First-principles data

According to HSE06 hybrid DFT, K3Na3Bi2(11-20) surface (P3m1, No. 156) (5.6 Å thin film) has a mean distance to the nearest neighbour of 3.277 Å, a distance between the film's outermost nuclei of 3.881 Å and a shortest distance between two atoms of 3.009 Å.

According to r2SCAN meta-GGA, a neutral phosphorus-on-iridium antisite (P_Ir) in La2RuIrP2O2 (P-4m2, No. 115) (32-atom host supercell) has a mean outward shift of the defect site's first shell of neighbours of 0.089 Å and a largest shift of a host atom of 0.515 Å.

According to DFT (PBEsol), titanium-site iridium (Ir_Ti) in TiO2-II (Pbcn, No. 60) (site fraction 1/8) has a lattice constant a of 4.527 Å, a lattice constant b of 5.503 Å, a lattice constant c of 4.924 Å, a mean distance from the doped site to its 6 nearest neighbours of 1.981 Å and a change in volume per atom of 0.805 %.

At the r2SCAN-L level, Fe substituting for Ni in Sc3PdNi2 (P4/mmm) (1 in 8) (remark: doubtful: it includes the strain energy of another functional's geometry) shows a substitution energy of 0.84 eV.

At the N12 level, AuCuNi3Sn2 (Cm) shows a density of states within about 0.2 eV of the Fermi level of 0.585 states/eV per atom.

According to r2SCAN meta-GGA, the (100) surface of Hf6MoAl (I4/mmm) (6.8 Å film) has a density of states within about 0.2 eV of the Fermi level of 0.933 states/eV per atom.

At the TASK level, the (100) surface of Ge2STe (P21/m) (11.5 Å film) (remark: doubtful: the cells may differ in a second way, such as a distortion that only some of them made, so their differences needn't come from the stated change) shows a calculated smallest direct gap of 1.434 eV.

At the DFT (PBEsol) level, the (101) surface of Mg4ZnIn5 (P4/mmm) (6.3 Å film) shows a work function of 3.98 eV.

According to rMS-RPBEl, ZrTiTa3Si4 (P21, No. 4) (remark: doubtful: it includes the strain energy of another functional's geometry) has a formation energy of -0.71 eV per atom.

According to DFT (PBEsol), Sb substituting for Sc in NiAs-type ScTe (P63/mmc) (1 in 18) has a lattice constant a of 4.165 Å, a lattice constant c of 6.713 Å, a mean distance from the doped site to its 6 nearest neighbours of 3.041 Å and a change in volume per atom of 2.774 %.

According to rev-vdW-DF2, a neutral copper-on-indium antisite (Cu_In) in MgCuIn4 (I4/mcm, No. 140) (24-atom host supercell) has a density of states within about 0.4 eV of the Fermi level of 0.355 states/eV per atom.

At the DFT (PBEsol) level, Ta3Nb5As3P5 (P1, No. 1) shows a density of states within about 0.4 eV of the Fermi level of 0.226 states/eV per atom.

According to r2SCAN+SOC, BaYIn2(110) surface (P4/mmm, No. 123) (13.8 Å thin film) has a density of states within about 0.2 eV of the Fermi level of 0.723 states/eV per atom.

According to HISS, a 2D sheet of ZnPS3 has a calculated widest gap near the Fermi level of 4.789 eV and a calculated gap between filled and empty levels of 4.789 eV.

According to HSE12, La2GeS5(100) surface (Pbam, No. 55) (3.9 Å thin film) has an electron affinity of 4.93 eV.

According to B3PW91, KNaO (P3m1, No. 156) (remark: doubtful: the cell and its end members may not have kept one structure) has an energy of mixing from Na2O and K2O in the P-3m1 structure of 1.829 meV/atom.

According to r2SCAN meta-GGA, PbSnO3 (I4/mcm) has a formation energy of -1.60 eV per atom.

At the PET-OMat-S (machine-learned potential) level, CaNi2Pd2Ga6 (Amm2, No. 38) shows a transverse speed of sound in a polycrystal of 1.953 km/s and an elastic Debye temperature of 258.3 K.

According to DFT (PBEsol), MnFe3Pt (Fmm2, No. 42) (remark: doubtful: the cells may differ in a second way, such as a distortion that only some of them made, so their differences needn't come from the stated change) has a volume of 12.2 Å³ per atom.

At the TM level, zinc-site indium (In_Zn) (next to 4 Te) in HgZnSeTe (P-4m2, No. 115) (site fraction 1/8) (remark: doubtful: it includes the strain energy of another functional's geometry) shows a substitution energy of 0.81 eV.

According to HSE06 hybrid DFT, Zr2MoGe2(101) surface (P4/mbm, No. 127) (9.9 Å thin film) (remark: doubtful: it includes the strain energy of another functional's geometry) has a surface energy of 2.34 J/m².

According to TASK, CeIr2Sn2 (P4/nmm) has a calculated band gap of 0.00 eV.

At the r2SCAN meta-GGA level, a neutral vacancy on the indium sublattice (V_In) in inverse perovskite La3InN (40-atom host supercell) shows a mean outward shift of the defect site's first shell of neighbours of 0.072 Å and a largest shift of a host atom of 0.072 Å.

At the HSE12s level, Pt8In(100) surface (I4/mmm, No. 139) (16.8 Å thin film) (remark: doubtful: it includes the strain energy of another functional's geometry) shows a surface energy of 2.03 J/m².